First-principles data

compound & symmetry & system & method & remark & result \\
\hline
Nb4SbSe8 & F-43m & (001) surface, 5.3 Å film & vdW-DF2 & - & work function φ 5.1 eV \\
O1 S1 U1 & P4/nmm, no. 129 & P at the S position, 1 out of 8 & r2SCAN meta-GGA & doubtful & density of electronic states g(E) within roughly 0.4 eV on either side of the Fermi level 0.682 states/eV per atom; spin polarization ratio near the Fermi energy 97.52 % \\
As1 Li6 Sb1 (112̄0) & P6̄m2, no. 187 & slab thickness = 6.7 Å & mBEEF & - & ionization potential 4.4 eV \\
Fe1 Sc6 Zn5 (001) & Immm, no. 71 & slab thickness = 20.6 Å & DFT (PBEsol) & - & density of electronic states g(E) within roughly 0.2 eV on either side of the Fermi level 0.763 states/eV per atom \\
FePd4Ni3 & C2/m & neutral Fe-on-Pd antisite (next to 3 Fe, 5 Ni and 4 Pd), 32-atom cell & DFT (PBEsol) & - & mean outward relaxation of the nearest neighbours around the defect -0.047 angstrom; maximum displacement of a host atom from its unrelaxed position 0.109 angstrom \\
Br4 Mn1 Pb1 & P2/m, no. 10 & - & r2SCAN+rVV10 & doubtful & me* 1.81 m0 \\
Gd1 Ge1 Sc1 (100) & I4/mmm, no. 139 & slab thickness = 8.4 Å & MACE-MPA-0 (machine-learned potential) & - & surface energy σ 1.1 J/m2 \\
Fe1 Nb14 Pt1 & P4/mmm, no. 123 & neutral Nb monovacancy (site 3 of 5), 32-site supercell, all Δμ = 0 relative to the elemental phases & DFT (PBEsol) & - & defect formation energy 2.0 eV \\
Ag4 Au3 (010) & Immm, no. 71 & slab thickness = 10.2 Å & HSE06 hybrid DFT & doubtful: it includes the strain energy of another functional's geometry & surface energy σ 0.9 J/m2 \\
Se1 Te5 Zn6 & I222, no. 23 & - & HSE06 hybrid DFT & - & calculated band gap Eg 1.3 eV \\
Nb2Fe3Co & P63/mmc & Zn substituting for Fe, 1 in 18 & r2SCAN+rVV10 & doubtful: it includes the strain energy of another functional's geometry & substitutional energy 0.0 eV \\
S1 Ti1 & P6̄m2, no. 187 & Br at the S position, 1 out of 18 & HSE06 hybrid DFT & - & density of electronic states g(E) within roughly 0.4 eV on either side of the Fermi level 0.185 states/eV per atom \\